Simulation summary

DFT-HSE06 predicts that P incorporated on the Sb sublattice in Sb2Se2Te in R-3m (1/14 substitution) (remark: doubtful: it includes the strain energy of another functional's geometry) has a ΔE_sub of 0.60 eV.